DFT results

| Compound | Symmetry | Functional | Remark | Result |
|---|---|---|---|---|
| LiTi2V3O8 | R-3m | r2SCAN+U | the magnetic order is undecided | maximum atomic magnetic moment μ_max 2.03 μ_B; saturation magnetization 0.17 T; absolute spin polarisation at the Fermi level 32 %; energy of the lowest non-ferromagnetic order relative to the ferromagnetic state -98 meV per magnetic atom |
| Fe2CoAl8 | C2/m | r²SCAN | - | maximum atomic magnetic moment μ_max 1.30 μ_B; saturation magnetization 0.00 T; absolute spin polarisation at the Fermi level 0.00 % |
| ScFeIr | Imma | r²SCAN | - | maximum atomic magnetic moment μ_max 2.80 μ_B; saturation magnetization 0.63 T; absolute spin polarisation at the Fermi level 10 %; energy of the lowest non-ferromagnetic order relative to the ferromagnetic state 23 meV per magnetic atom |
| BiPt2O4 | P-1 | r²SCAN | the magnetic order is undecided | maximum atomic magnetic moment μ_max 0.20 μ_B; saturation magnetization 0.00 T; absolute spin polarisation at the Fermi level 0.00 %; energy of the lowest non-ferromagnetic order relative to the ferromagnetic state -1 meV per magnetic atom |
| LiCa2NiN2 | Pmmm | r²SCAN | - | maximum atomic magnetic moment μ_max 0.47 μ_B; saturation magnetization 0.00 T; energy of the lowest non-ferromagnetic order relative to the ferromagnetic state -31 meV per magnetic atom |
| SrMo2O4 | I4_1/amd | r2SCAN+U | - | maximum atomic magnetic moment μ_max 1.77 μ_B; saturation magnetization 0.00 T; energy of the lowest non-ferromagnetic order relative to the ferromagnetic state -42 meV per magnetic atom |
| Cu16Mg7TiSn8Te32 | I-42m | r2SCAN+rVV10 | the magnetic order is undecided | maximum atomic magnetic moment μ_max 1.41 μ_B; saturation magnetization 0.01 T; energy of the lowest non-ferromagnetic order relative to the ferromagnetic state -1 meV per magnetic atom |
| RaSr3Ca4Co4(PO4)8 | P1 | r2SCAN+U | - | maximum atomic magnetic moment μ_max 2.59 μ_B; saturation magnetization 0.00 T; energy of the lowest non-ferromagnetic order relative to the ferromagnetic state -2 meV per magnetic atom |
| RhZr32Te31 | Cm | r²SCAN | the magnetic order is undecided | maximum atomic magnetic moment μ_max 0.26 μ_B; saturation magnetization 0.00 T; absolute spin polarisation at the Fermi level 8 %; energy of the lowest non-ferromagnetic order relative to the ferromagnetic state -1 meV per magnetic atom |
| MgTi4Co5 | P4/mmm | r²SCAN | the magnetic order is undecided | maximum atomic magnetic moment μ_max 1.41 μ_B; saturation magnetization 0.28 T; absolute spin polarisation at the Fermi level 51 %; energy of the lowest non-ferromagnetic order relative to the ferromagnetic state 1 meV per magnetic atom |
| Fe11O12 | P-1 | r2SCAN+U | - | maximum atomic magnetic moment μ_max 3.88 μ_B; saturation magnetization 0.00 T; energy of the lowest non-ferromagnetic order relative to the ferromagnetic state -52 meV per magnetic atom |
| Sr19In9N9 | C2/m | r2SCAN+rVV10 | the magnetic order is undecided | maximum atomic magnetic moment μ_max 0.18 μ_B; saturation magnetization 0.00 T; absolute spin polarisation at the Fermi level 28 %; energy of the lowest non-ferromagnetic order relative to the ferromagnetic state -4 meV per magnetic atom |
| BiMg15Si8O32 | R-3m | r2SCAN0 | the magnetic order is undecided | maximum atomic magnetic moment μ_max 0.11 μ_B; saturation magnetization 0.02 T |
| PbMn24Si7O32F16 | Cm | r2SCAN+U | - | maximum atomic magnetic moment μ_max 4.23 μ_B; saturation magnetization 0.00 T; energy of the lowest non-ferromagnetic order relative to the ferromagnetic state -23 meV per magnetic atom |
| Sr7Cu8MnO16 | I-4m2 | r2SCAN+U | the magnetic order is undecided | maximum atomic magnetic moment μ_max 4.40 μ_B; saturation magnetization 0.14 T; energy of the lowest non-ferromagnetic order relative to the ferromagnetic state 1 meV per magnetic atom |
| NiVTe2 | Pmna | r2SCAN+rVV10 | - | maximum atomic magnetic moment μ_max 1.73 μ_B; saturation magnetization 0.00 T; absolute spin polarisation at the Fermi level 0.00 %; energy of the lowest non-ferromagnetic order relative to the ferromagnetic state -49 meV per magnetic atom |